At the r²SCAN+rVV10 level, RbLuBeSe<sub>3</sub> (Cmcm) shows a density-of-states mass of conduction electrons of 0.64 m₀, a conduction band effective density of states N<sub>c</sub> at room temperature of 1.3e+19 cm⁻³, an energy offset of the second conduction band from the first of 0.40 eV, a m<sub>h</sub>* of 0.59 m₀, a valence-band density-of-states effective mass of 1.1 m₀ and a hole effective density of states (Nv) at room temperature of 3e+19 cm⁻³.
At the r²SCAN+rVV10 level, C<sub>9</sub>H<sub>17</sub>NO<sub>3</sub> (P-1) shows a density-of-states mass of conduction electrons of 6.4 m₀, a conduction band effective density of states N<sub>c</sub> at room temperature of 4.1e+20 cm⁻³, an energy offset of the second conduction band from the first of 0.13 eV, a m<sub>h</sub>* of 15 m₀, a valence-band density-of-states effective mass of 11 m₀ and a hole effective density of states (Nv) at room temperature of 9e+20 cm⁻³.
According to r²SCAN+rVV10, Na<sub>2</sub>SmAcTe<sub>4</sub> (P2/m) has a density-of-states mass of conduction electrons of 0.71 m₀, a conduction band effective density of states N<sub>c</sub> at room temperature of 1.5e+19 cm⁻³, an energy offset of the second conduction band from the first of 0.06 eV, a m<sub>h</sub>* of 0.95 m₀, a valence-band density-of-states effective mass of 2.5 m₀ and a hole effective density of states (Nv) at room temperature of 1e+20 cm⁻³.
At the r²SCAN+rVV10 level, Rb<sub>2</sub>Y<sub>2</sub>TiSe<sub>6</sub> (C2/m) shows a density-of-states mass of conduction electrons of 4.1 m₀, a conduction band effective density of states N<sub>c</sub> at room temperature of 2.1e+20 cm⁻³, an energy offset of the second conduction band from the first of 0.06 eV, a m<sub>h</sub>* of 0.60 m₀, a valence-band density-of-states effective mass of 1.2 m₀ and a hole effective density of states (Nv) at room temperature of 3.3e+19 cm⁻³.
According to r²SCAN+U+rVV10, Fr<sub>3</sub>NaMn<sub>2</sub>Cl<sub>8</sub> (P-3m1) has a density-of-states mass of conduction electrons of 0.46 m₀, a conduction band effective density of states N<sub>c</sub> at room temperature of 7.8e+18 cm⁻³, an energy separation to the next conduction band of the same spin of 0.41 eV, a m<sub>h</sub>* of 5.3 m₀, a valence-band density-of-states effective mass of 9.2 m₀ and a hole effective density of states (Nv) at room temperature of 7e+20 cm⁻³.
At the r²SCAN+rVV10 level, K4La3UTe8 (R-3m) shows a density-of-states mass of conduction electrons of 0.50 m₀, a conduction band effective density of states N<sub>c</sub> at room temperature of 8.8e+18 cm⁻³, an energy separation to the next conduction band of the same spin of 0.02 eV, a spin splitting between the conduction band edges of 0.13 eV, a m<sub>h</sub>* of 21 m₀ and a valence-band density-of-states effective mass of 9.2 m₀.
At the r²SCAN+U level, Rb2InWF6 (Fm-3m) shows a density-of-states mass of conduction electrons of 6.6 m₀, a conduction band effective density of states N<sub>c</sub> at room temperature of 4.2e+20 cm⁻³, an energy separation to the next conduction band of the same spin of 0.11 eV, a valence-band density-of-states effective mass of 36 m₀, a hole effective density of states (Nv) at room temperature of 5.3e+21 cm⁻³ and a separation of the two highest valence bands in the VBM spin channel of 0.00 eV.
At the r²SCAN+rVV10 level, FrTlSb (C2/m) shows a density-of-states mass of conduction electrons of 1.0 m₀, a conduction band effective density of states N<sub>c</sub> at room temperature of 2.5e+19 cm⁻³, an energy offset of the second conduction band from the first of 0.22 eV, a m<sub>h</sub>* of 0.44 m₀, a valence-band density-of-states effective mass of 2.0 m₀ and a hole effective density of states (Nv) at room temperature of 7e+19 cm⁻³.